Calculated properties

compound & case & theory & remark & result \\
\hline
TiN(111) with a complete NH monolayer at the would-be N positions & Hf atom (bonded to 4 F, and to 3 N of the surface) of intact adsorbed HfF4, at a coverage of 1.08/nm² & r2SCAN+rVV10 & an idealized termination & shortest Hf–F bond length 1.97 Å; longest Hf-F bond distance 1.98 Å; minimum Hf–N bond distance to the substrate 2.35 Å; d$_{max}$(Hf–N_surf) 2.63 Å; height z (z = 0 at the top heavy atom of the adsorbate-free surface) 1.8 Å \\
bare (0001) surface of β-Si$_{3}$N$_{4}$ in a reconstructed form & one impact of a neutral 25 eV H atom, normal incidence, aimed 0.1 Å from the highest Si atom, along a line passing 0.10 Å from Si 0.6 Å below the top and 1.66 Å from N at the top, slab at 0 K, depths measured down from the host's highest atom, negative above it & r2SCAN molecular dynamics & the pseudopotentials make the closest collision's repulsion too low; one trajectory, not a mean & depth coordinate of the projectile at time 5.7 fs -0.76 Å; depth coordinate of the projectile at time 6.6 fs -1.33 Å; depth coordinate of the projectile at time 7.6 fs -1.91 Å; depth coordinate of the projectile at time 8.6 fs -2.49 Å \\
reaction AlH(CH3)2* → Al(CH3)2* + H* on Al-terminated θ-CuAl2(001) precovered with 2.2 hfac per nm² & 1.83 nm² cell, hfac: hexafluoroacetylacetonate & harmonic transition-state theory on RPBE//rev-vdW-DF2 & the layer rearranges into a lower form than its reference; the layer has a lower arrangement that the search missed; counts from the reactant's rearranged layer; the search may have missed a lower arrangement of the layer & log10(k$_{1}$/s⁻¹), forward step, T = 200 °C 7.4; log10(k$_{1}$/s⁻¹), forward step, T = 300 °C 8.5; log10(k$_{1}$/s⁻¹), forward step, T = 400 °C 9.2; common logarithm of the rate constant of the back reaction in s⁻¹ per site, at 300 °C and unit coverages 11.7 \\
diffusion of the Ta vacancy in bulk WC-type TaN & - & r²SCAN & not checked against measurements & migration barrier E$_{m}$ 2.05 eV \\
4H-SiC & pair made of interstitial carbon and a vanadium atom occupying a silicon lattice site, most stable configuration of each charge state & HSE06 & the spin is unsure; not checked against measurements & (0/+) CTL above the VBM 1.27 eV; pressure dependence of the (+1/0) level above E$_{V}$, d(E$_{T}$ − E$_{V}$)/dP 8 meV/GPa; pressure derivative of the (+1/0) level depth below the conduction-band minimum -5 meV/GPa \\
(CH$_{3}$)$_{3}$CNH$_{2}$* decomposition to (CH$_{3}$)$_{3}$CNH* and H* on the (110) face of molybdenum carrying 2.3 acetylacetonate groups per square nanometer & 1.75 nm² cell, acac: acetylacetonate & RPBE//rev-vdW-DF2 & the layer has a lower arrangement that the search missed; the barrier may be too high, as the path starts above the reactants' lowest state; the clean surface's cell may differ in width & TS energy shift, covered minus clean surface, gas-referenced 1.54 eV \\
gas-phase dissociation AlCl2(iPr-amd) → AlCl2 + iPr-amd & iPr-amd: N,N'-diisopropylacetamidinato & ωB97M-V//ωB97X-D3(BJ) & not checked against measurements & bond dissociation energy at 0 K 5.52 eV \\
bare Cu(111) & N atom (bonded to 2 C and Si) of intact adsorbed SiH2(NMe2)2, coverage 1.14 per nm² & r2SCAN on r2SCAN+rVV10 geometries & the hole is probably overscreened in this small cell & QTAIM charge of N in the presence of the core hole, including the hole's charge -1.34 e; number of electrons gained by the adsorbate on core-hole formation from Bader analysis, which overestimates the charge transfer 0.59 \\